At the r²SCAN level, Th4Ru7Ge6 (Im-3m) shows a ρ of 11.13 g/cm^3, a signed distance to the hull of all other phases (positive above) of -19 meV per atom, an atomization energy per atom of 6.09 eV/atom and a DOS at the Fermi level of 0.61 per eV per atom.

According to r²SCAN, CuHf6N4 (R-3m) has a ρ of 13.07 g/cm^3, a signed distance to the hull of all other phases (positive above) of 69 meV per atom, an atomization energy per atom of 6.98 eV/atom and a DOS at the Fermi level of 0.31 per eV per atom.

At the r2SCAN+rVV10 level, Sr5Mn5O13 (P4/m) shows a ρ of 5.51 g/cm^3, a signed distance to the hull of all other phases (positive above) of 4 meV per atom and an atomization energy per atom of 5.49 eV/atom.

According to r²SCAN, PbAu3O6 (C2/m) has a ρ of 10.07 g/cm^3, a signed distance to the hull of all other phases (positive above) of 50 meV per atom and an atomization energy per atom of 3.41 eV/atom.

At the r2SCAN+rVV10 level, Mg2Cd2Te3Se (P-4m2) shows a ρ of 4.77 g/cm^3, a signed distance to the hull of all other phases (positive above) of 22 meV per atom and an atomization energy per atom of 2.92 eV/atom.

At the r2SCAN+rVV10 level, Cu2BeGeS4 (I-42m) shows a ρ of 4.12 g/cm^3, a signed distance to the hull of all other phases (positive above) of 24 meV per atom and an atomization energy per atom of 4.17 eV/atom.

According to r²SCAN, Gd12Ta3VO28 (C2/m) has a ρ of 8.27 g/cm^3, a signed distance to the hull of all other phases (positive above) of 28 meV per atom and an atomization energy per atom of 7.12 eV/atom.

At the r2SCAN+rVV10 level, CaSn2P2 (P6_3/mmc) shows a ρ of 3.93 g/cm^3, a signed distance to the hull of all other phases (positive above) of 58 meV per atom and an atomization energy per atom of 3.80 eV/atom.

At the r2SCAN+rVV10 level, Ag2In2SeS3 (C2) shows a ρ of 5.15 g/cm^3, a signed distance to the hull of all other phases (positive above) of 7 meV per atom and an atomization energy per atom of 3.48 eV/atom.

According to r2SCAN+U+rVV10, Ba2V3O9 (P2_1) has a ρ of 4.66 g/cm^3 and a signed distance to the hull of all other phases (positive above) of 9 meV per atom.

At the r²SCAN level, ilmenite LiNbO3 shows a ρ of 4.41 g/cm^3, a signed distance to the hull of all other phases (positive above) of 31 meV per atom and an atomization energy per atom of 6.07 eV/atom. In experiments on LiNbO3 (trigonal, R3c), the density is 4.64 g/cm³ (X-ray density).

According to r2SCAN+rVV10, CoSb3 (Im-3) has a ρ of 7.66 g/cm^3, a signed distance to the hull of all other phases (positive above) of -67 meV per atom and an atomization energy per atom of 3.47 eV/atom. Experiment gives it a density of 7.64 g/cm³ (skutterudite).

According to r²SCAN, LaZn3Ge (I4mm) has a ρ of 7.02 g/cm^3, a signed distance to the hull of all other phases (positive above) of -11 meV per atom and a DOS at the Fermi level of 0.26 per eV per atom.

According to r2SCAN+rVV10, pyrochlore Tl2Pt2O7 has a ρ of 11.55 g/cm^3, a signed distance to the hull of all other phases (positive above) of -162 meV per atom and an atomization energy per atom of 4.27 eV/atom.

According to r²SCAN, alpha-CsCl (Pm-3m) (no spin) has a ρ of 3.94 g/cm^3 and an atomization energy per atom of 3.23 eV/atom. In experiments on CsCl (CsCl type, Pm-3m), the density is 3.988 g/cm³. In experiments on CsCl (Pm-3m), the cohesive energy is 648 kJ/mol (heats of formation).

At the r²SCAN level, Pd3Ag4 (R-3m) shows a ρ of 11.04 g/cm^3, a signed distance to the hull of all other phases (positive above) of 6 meV per atom, an atomization energy per atom of 3.46 eV/atom and a DOS at the Fermi level of 0.43 per eV per atom.

At the PBE0 level, FeSi17N24 (Pm) shows a ρ of 3.28 g/cm^3 and a signed distance to the hull of all other phases (positive above) of 64 meV per atom.

At the r²SCAN level, RuSi4P4 (P1) shows a ρ of 3.70 g/cm^3, a signed distance to the hull of all other phases (positive above) of -76 meV per atom and an atomization energy per atom of 4.69 eV/atom.

According to r2SCAN+U, Cr2V4O13 (P21/c) has a ρ of 3.13 g/cm^3 and a signed distance to the hull of all other phases (positive above) of -17 meV per atom.

At the r²SCAN level, ScInS2 (P6_3/mmc) shows a ρ of 4.13 g/cm^3, a signed distance to the hull of all other phases (positive above) of 42 meV per atom and an atomization energy per atom of 4.59 eV/atom.

At the r2SCAN+rVV10 level, CsPrHgTe3 (Cmcm) shows a ρ of 6.19 g/cm^3 and a signed distance to the hull of all other phases (positive above) of -29 meV per atom.

At the r²SCAN level, Li2CuAlO4 (P2/m) shows a ρ of 4.22 g/cm^3, a signed distance to the hull of all other phases (positive above) of 14 meV per atom and an atomization energy per atom of 4.86 eV/atom.

According to r2SCAN+rVV10, Sc2RuZn3 (R-3m) has a ρ of 6.69 g/cm^3, a signed distance to the hull of all other phases (positive above) of 4 meV per atom, an atomization energy per atom of 3.81 eV/atom and a DOS at the Fermi level of 0.55 per eV per atom.

According to r²SCAN, Mg3MoO6 (R-3) has a ρ of 4.08 g/cm^3 and an atomization energy per atom of 5.40 eV/atom.